Simulation summary

Compound & Space group & System & Theory & Remark & Result \\
\hline
ScPb2NbO6 & Pmm2, orthorhombic & ε_[010] = +1%, uniaxial & PBEsol & - & energy difference ΔE with respect to the unstrained lattice 0.707 meV atom⁻¹; applied uniaxial stress (σ > 0 for tension) 1.709 GPa \\
B4 magnesia & - & -1% isotropic strain within the (10-10) plane & rigid-ion Morse (force field) & - & energy difference ΔE with respect to the unstrained lattice 0.755 meV atom⁻¹; mean in-plane stress (negative in compression) -0.993 GPa \\
Cu2ZnGeTe4 & I-42m, tetragonal & ε_[001] = +3%, uniaxial & LDA & - & energy difference ΔE with respect to the unstrained lattice 3.419 meV atom⁻¹; applied uniaxial stress (σ > 0 for tension) 1.434 GPa \\
B2AlP2As & P3m1, trigonal & ε_[0001] = -1.2%, uniaxial & PBEsol & - & energy difference ΔE with respect to the unstrained lattice 1.958 meV atom⁻¹; applied uniaxial stress (σ > 0 for tension) -3.457 GPa \\
pilsenite (Bi4Te3) & R-3m, rhombohedral & +3% isotropic strain within the (0001) plane & SevenNet-0+D3(BJ) (machine-learned potential) & - & energy difference ΔE with respect to the unstrained lattice 4.951 meV atom⁻¹; mean in-plane stress (negative in compression) 0.898 GPa \\
SnSi3O8 & Immm & -3% biaxial strain in the (001) plane, other dimensions held & SevenNet-l3i5 (machine-learned potential) & - & energy difference ΔE with respect to the unstrained lattice 41.27 meV atom⁻¹; mean in-plane stress (negative in compression) -25.71 GPa \\
YSc4InN6 & C2/m, monoclinic & biaxially strained by +2.4% in the (001) plane, cell otherwise fixed & SevenNet-0 (machine-learned potential) & - & energy difference ΔE with respect to the unstrained lattice 19.05 meV atom⁻¹; mean in-plane stress (negative in compression) 9.886 GPa \\
2H-cuprous aluminate & P6_3/mmc, hexagonal & +2.4% isotropic strain within the (0001) plane & rigid-ion Morse (force field) & - & energy difference ΔE with respect to the unstrained lattice 12.92 meV atom⁻¹; mean in-plane stress (negative in compression) 8.334 GPa \\
olivine-type Mg2SnS4 & - & ε_[010] = -1.2%, uniaxial & MACE-MPA-0 (machine-learned potential) & - & energy difference ΔE with respect to the unstrained lattice 0.663 meV atom⁻¹; applied uniaxial stress (σ > 0 for tension) -0.798 GPa \\
ordered Hg0.5Zn0.5S & P3m1, trigonal & +0.8% isotropic strain within the (0001) plane & PET-OMAD-S+D3(BJ) (machine-learned potential) & - & energy difference ΔE with respect to the unstrained lattice 0.886 meV atom⁻¹; mean in-plane stress (negative in compression) 0.826 GPa \\
Cd4Hg2STe5 & P3m1, trigonal & +2% [0001] uniaxial strain, lateral dimensions fixed & Stillinger-Weber (force field) & - & energy difference ΔE with respect to the unstrained lattice 3.019 meV atom⁻¹; applied uniaxial stress (σ > 0 for tension) 1.480 GPa \\
ZrSnN2Cl2 & - & freestanding sheet, in-plane strain: -2%, biaxial & PBEsol & - & energy difference ΔE with respect to the unstrained lattice 10.12 meV atom⁻¹; avg. in-plane σ_2D (tension > 0) -4.367 N/m \\
Ge2Y2Te5 & P-3m1, trigonal & +1.5% isotropic strain within the (0001) plane & LDA & - & energy difference ΔE with respect to the unstrained lattice 3.420 meV atom⁻¹; mean in-plane stress (negative in compression) 1.210 GPa \\
ordered ReSe1.5S0.5 & - & freestanding sheet, in-plane strain: +0.75%, biaxial & PET-MAD-S 1.6 (machine-learned potential) & - & energy difference ΔE with respect to the unstrained lattice 1.626 meV atom⁻¹; avg. in-plane σ_2D (tension > 0) 1.079 N/m \\
HfZr2TiO8 & C222, orthorhombic & ε_[001] = +0.8%, uniaxial & PBEsol & - & energy difference ΔE with respect to the unstrained lattice 0.356 meV atom⁻¹; applied uniaxial stress (σ > 0 for tension) 1.009 GPa \\
HfZr2NbO8 & P-4m2, tetragonal & +1.5% isotropic strain within the (001) plane & PBE & - & energy difference ΔE with respect to the unstrained lattice 8.106 meV atom⁻¹; mean in-plane stress (negative in compression) 7.862 GPa \\
SnSiO4 & C2 & +3% biaxial strain in the (010) plane, other dimensions held & LDA & - & energy difference ΔE with respect to the unstrained lattice 1.529 meV atom⁻¹; mean in-plane stress (negative in compression) 0.793 GPa \\
Ba2SnTiO6 & P4/mmm & +3% uniaxial strain along [100] & rigid-ion Morse (force field) & - & energy difference ΔE with respect to the unstrained lattice 6.083 meV atom⁻¹; applied uniaxial stress (σ > 0 for tension) 4.687 GPa \\
W2NbCrN4 & P3m1, trigonal & -2% isotropic strain within the (0001) plane & CHGNet 0.3.0 (machine-learned potential) & - & energy difference ΔE with respect to the unstrained lattice 10.91 meV atom⁻¹; mean in-plane stress (negative in compression) -8.181 GPa \\
MgCd2Zn3O6 & Cm, monoclinic & ε_[001] = +1.5%, uniaxial & MACE-MPA-0 (machine-learned potential) & - & energy difference ΔE with respect to the unstrained lattice 0.752 meV atom⁻¹; applied uniaxial stress (σ > 0 for tension) 1.180 GPa \\
half-Heusler titanium nickel tin & F-43m, cubic & biaxially strained by +2.25% in the (001) plane, cell otherwise fixed & PBE & - & energy difference ΔE with respect to the unstrained lattice 14.64 meV atom⁻¹; mean in-plane stress (negative in compression) 5.890 GPa \\
ordered W0.5Mo0.5O3 & P4/n, tetragonal & +1.2% isotropic strain within the (001) plane & PET-MAD-S 1.6 (machine-learned potential) & - & energy difference ΔE with respect to the unstrained lattice 1.970 meV atom⁻¹; mean in-plane stress (negative in compression) 1.757 GPa \\
IrCoGeSi & P21 & +2% uniaxial strain along [001] & PBEsol & - & energy difference ΔE with respect to the unstrained lattice 1.290 meV atom⁻¹; applied uniaxial stress (σ > 0 for tension) 1.617 GPa \\
cubic silver(I) oxide & - & +0.8% isotropic strain within the (110) plane & PBEsol & - & energy difference ΔE with respect to the unstrained lattice -0.062 meV atom⁻¹; mean in-plane stress (negative in compression) -0.068 GPa \\
B2 nickel monoaluminide & Pm-3m, cubic & ε_[111] = +2%, uniaxial & PET-OMAD-S (machine-learned potential) & - & energy difference ΔE with respect to the unstrained lattice 3.685 meV atom⁻¹; applied uniaxial stress (σ > 0 for tension) 4.913 GPa \\
A15 Nb3Os & - & ε_[001] = -1%, uniaxial & SevenNet-l3i5 (machine-learned potential) & - & energy difference ΔE with respect to the unstrained lattice 0.852 meV atom⁻¹; applied uniaxial stress (σ > 0 for tension) -1.572 GPa \\
barium calcium tungstate & I4/m, tetragonal & biaxially strained by -4.5% in the (110) plane, cell otherwise fixed & vdW-DF & - & energy difference ΔE with respect to the unstrained lattice 61.49 meV atom⁻¹; mean in-plane stress (negative in compression) -15.77 GPa \\
Cd5HgSe3Te3 & Cm, monoclinic & ε_[100] = +0.5%, uniaxial & r2SCAN & - & energy difference ΔE with respect to the unstrained lattice 0.092 meV atom⁻¹; applied uniaxial stress (σ > 0 for tension) 0.202 GPa \\
potassium lutetium sulfide & R-3m, rhombohedral & +1.5% isotropic strain within the (10-10) plane & PET-OMat-S+D3(BJ) (machine-learned potential) & - & energy difference ΔE with respect to the unstrained lattice 3.364 meV atom⁻¹; mean in-plane stress (negative in compression) 1.464 GPa \\
platinum(IV) sulfide & P-3m1, trigonal & -0.8% isotropic strain within the (0001) plane & r²SCAN+D3(BJ)-ATM & doubtful: it relaxed to a cell whose proportions differ from the given one's by over 8% & energy difference ΔE with respect to the unstrained lattice 1.622 meV atom⁻¹; mean in-plane stress (negative in compression) -1.714 GPa \\
Zr2TiSiO8 & I-4m2, tetragonal & -2% isotropic strain within the (001) plane & PBE & - & energy difference ΔE with respect to the unstrained lattice 10.69 meV atom⁻¹; mean in-plane stress (negative in compression) -7.103 GPa \\
ordered InSe0.5S0.5 & R3m, rhombohedral & +1.5% isotropic strain within the (0001) plane & PBE+D3(BJ) & - & energy difference ΔE with respect to the unstrained lattice 2.888 meV atom⁻¹; mean in-plane stress (negative in compression) 1.112 GPa \\